Simulation summary

low quartz (SiO2), P-N pair (P_Si–N_O), charge +1, spin 1/2, about C1 symmetry, nucleus: O with 1 P at 1.53 Å and 1 Si at 1.67 Å, 2.52 Å from the atom with the most spin by hybrid DFT (HSE06) → oxygen-17 hyperfine interaction tensor eigenvalue closest to zero -8.57 MHz, oxygen-17 hyperfine interaction tensor eigenvalue with the middle absolute value -8.74 MHz, oxygen-17 hyperfine interaction tensor eigenvalue farthest from zero -31.6 MHz, core-polarization contribution to the ¹⁷O isotropic hyperfine coupling constant 5.71 MHz
monoclinic HfO2, Al replacing Hf (Al_Hf), charge 0, spin 1/2, about C1 symmetry, nucleus: O with 1 Al at 2.10 Å and 2 Hf at 2.29 Å, with the most spin by hybrid DFT (HSE06) (remark: a lower, rearranged state exists) → oxygen-17 hyperfine interaction tensor eigenvalue closest to zero 77.7 MHz, oxygen-17 hyperfine interaction tensor eigenvalue with the middle absolute value 78.6 MHz, oxygen-17 hyperfine interaction tensor eigenvalue farthest from zero -306 MHz, core-polarization contribution to the ¹⁷O isotropic hyperfine coupling constant 109 MHz